r²SCAN+rVV10 predicts that TaW2Mo (No. 15) (remark: doubtful) has a density of states within about 0.2 eV of the Fermi energy of 0.364 states/eV per atom.
DFT-PBEsol predicts that the (10-10) surface of LaPd2In (P63/mmc) (12.0 Å film) has an average nearest-neighbor distance of 2.769 angstrom, a film thickness (nucleus to nucleus) of 10.17 angstrom and a min. internuclear distance of 2.671 angstrom.
DFT (LDA) gives a CsSbO2(001) slab (No. 15) (9.4 Å thin film) (remark: doubtful: it includes the strain energy of another functional's geometry) a specific surface energy of 0.39 J/m².
DFT-r2SCAN gives the (010) surface of TiSiO4 (Cmmm) (6.3 Å film) an ionization potential (IP) of 8.06 eV.
DFT-PBEsol predicts that a neutral Ir-site vacancy in IrCuAl4 (No. 97) (24-site supercell, all Δμ = 0 relative to the elemental phases) has a ΔEf of 2.71 eV.
SevenNet-0 (machine-learned potential) gives Sc4HfZrO10 (No. 38) a bulk modulus B0 of 151 GPa.
PBE+D3 predicts that akimotoite (MgSiO3) (No. 148) has an average electron effective mass of 0.41 m₀.
DFT-PBE gives O on the N site (next to 6 Mo) in TaMoCN (No. 156) (doped with 25% oxygen) a density of states within about 0.4 eV of the Fermi energy of 0.399 states/eV per atom.
DFT-PBEsol gives Ti2Nb2C3N (No. 139) a D_calc of 6.632 g cm⁻³, an average nearest-neighbor distance of 2.160 angstrom, a unit-cell edge length a of 4.361 angstrom, a lattice constant c of 8.733 angstrom, a mean interatomic distance between nitrogen and its 6 nearest neighbouring atoms of 2.200 angstrom and a mean interatomic distance between carbon and its 6 nearest neighbouring atoms of 2.175 angstrom.
MACE-MPA-0 (machine-learned potential) predicts that a 2D sheet of 4Hb-TaSe2 (1L nanosheet) (remark: doubtful: it includes the strain energy of another functional's geometry) has a heat of formation of -0.78 eV atom⁻¹.
DFT-PBEsol gives a NaYBi(100) slab (No. 139) (4.8 Å thin film) an ionization potential (IP) of 2.86 eV.
DFT-PBE predicts that AgAl3 (No. 12) has a min. internuclear distance of 2.794 angstrom.